Calculated properties

Compound; Space group; Functional; √⟨u_c²⟩ of Cr at 298 K [angstrom]; rms displacement of Cr perpendicular to c at 298 K [angstrom]; √⟨u_c²⟩ of N at 298 K [angstrom]; rms displacement of N perpendicular to c at 298 K [angstrom]
CrN; P63/mmc; DFT-r2SCAN; 0.049; 0.051; 0.057; 0.056